Calculated properties

crystal & system & theory & remark & dopant solution energy (bixbyite Gd2O3 consumed, monoclinic ZrO2 formed) [eV per Gd] \\
\hline
slab model of the tetragonal ZrO2 (101) surface (P42/nmc, free-standing, 6 cation layers) & indexed to lattice parameters 3.6, 3.6 and 5.2 Å, clean slab, each 45 Å² surface cell containing 1 O vacancy and 2 Gd on second-cation-layer Zr sites & one-shot HSE06 on r²SCAN+rVV10 orbitals and geometries & not checked against measurements & -0.655 \\